Calculated properties

HSE12 gives FeRh4ZnIn2 in #123 a density of states within about 0.2 eV of the Fermi level of 0.142 states/eV per atom, a spin polarisation near the Fermi level of -25.35 % and a largest spin moment on one atom of 3.812 μB.
PBEsol predicts that ordered In0.5Ga0.5Bi in #12 has a density of states within about 0.2 eV of the Fermi level of 0.475 states/eV per atom.
r2SCAN gives MAX-phase V2GaC (+0.5% [1-100] uniaxial strain) a density of states within about 0.2 eV of the Fermi level of 0.564 states/eV per atom, an energy relative to the unstrained cell of 0.271 meV/atom and a uniaxial stress, positive in tension of 1.475 GPa.
WC gives NpOs2Si2 in #139 a density of states within about 0.2 eV of the Fermi level of 2.047 states/eV per atom, a spin polarisation near the Fermi level of 71.97 % and a largest spin moment on one atom of 3.214 μB.
PBEsol predicts that FePd8 in #139 (using the FeCo8 cell parameters) has a density of states within about 0.2 eV of the Fermi level of 0.843 states/eV per atom, a spin polarisation near the Fermi level of -3.47 % and a largest spin moment on one atom of 2.817 μB.
HSE06 predicts that Ag3Sn in Imm2 has a density of states within about 0.2 eV of the Fermi level of 0.248 states/eV per atom and a mean Fermi velocity of 11.13 10⁵ m/s.
HSE06 predicts that L21 MnIr2Si has a density of states within about 0.2 eV of the Fermi level of 0.238 states/eV per atom, a spin polarisation near the Fermi level of 99.72 % and a largest spin moment on one atom of 4.050 μB.
SG4 gives Y3RuSn3Ge2 in P-62m (+0.75% uniaxial strain along [1-100]) a density of states within about 0.2 eV of the Fermi level of 0.537 states/eV per atom.
PBEsol predicts that Ce2CoGe in #11 (using the Ce2IrGe cell parameters) has a density of states within about 0.2 eV of the Fermi level of 2.385 states/eV per atom, a spin polarisation near the Fermi level of 27.35 % and a largest spin moment on one atom of 0.294 μB.
r2SCAN predicts that L12 Ag3In (+3.6% [111] uniaxial strain) has a density of states within about 0.2 eV of the Fermi level of 0.290 states/eV per atom, a mean Fermi velocity of 12.74 10⁵ m/s, an energy relative to the unstrained cell of 7.418 meV/atom and a uniaxial stress, positive in tension of 3.201 GPa.
SCAN gives MnPt2Ni5 in #65 (using the MnFe2Ni5 cell parameters) a density of states within about 0.2 eV of the Fermi level of 0.786 states/eV per atom, a spin polarisation near the Fermi level of -45.88 % and a largest spin moment on one atom of 3.487 μB.
LDA predicts that CdSnS in #63 (1 GPa) has a density of states within about 0.2 eV of the Fermi level of 0.264 states/eV per atom.
GAM predicts that Ru3Ni2GeSi4 in #38 (using the Co3Ni2GeSi4 cell parameters) has a density of states within about 0.2 eV of the Fermi level of 0.213 states/eV per atom.
LDA (VWN) predicts that HfTa4W5 in #123 has a density of states within about 0.2 eV of the Fermi level of 0.888 states/eV per atom.
BLYP gives RuPtCoAl3 in #99 ((001)-plane biaxial strain: +3%) a density of states within about 0.2 eV of the Fermi level of 0.318 states/eV per atom, a spin polarisation near the Fermi level of 1.19 % and a largest spin moment on one atom of 0.384 μB.
AM05 gives D022 NbNi3 ((001)-plane biaxial strain: -0.75%) a density of states within about 0.2 eV of the Fermi level of 0.413 states/eV per atom and a mean Fermi velocity of 4.050 10⁵ m/s.